Calculated properties

Hf2S2SeTe [Pm], sheet, 2 layers | r2SCAN (remark: doubtful: the gap is so narrow that the bands may be crossed or inverted) | calculated energy band gap: 0.1 eV
CsRbIn2O2 [Cm], neutral H interstitial, 36-atom cell, from the pure elements | r2SCAN | E_form: 0.7 eV